Calculations on ZnNi2AsO6 (P1) with DFT-HSE06 yield a size of the largest magnetic moment inside any nickel atomic sphere of 1.68 Bohr magnetons.
With DFT-HSE06, we obtain for Ba7Ir6O19 (C2/m) a size of the largest magnetic moment inside any iridium atomic sphere of 0.51 Bohr magnetons and a size of the largest magnetic moment inside any oxygen atomic sphere of 0.12 Bohr magnetons.
With DFT-HSE06, we obtain for C8H16CuF6N4O4V (P2/c) a size of the largest magnetic moment inside any vanadium atomic sphere of 0.78 Bohr magnetons and a size of the largest magnetic moment inside any copper atomic sphere of 0.73 Bohr magnetons.
Calculations on MnVF6 (P-1) with DFT-HSE06 yield a size of the largest magnetic moment inside any manganese atomic sphere of 4.22 Bohr magnetons and a size of the largest magnetic moment inside any vanadium atomic sphere of 0.85 Bohr magnetons.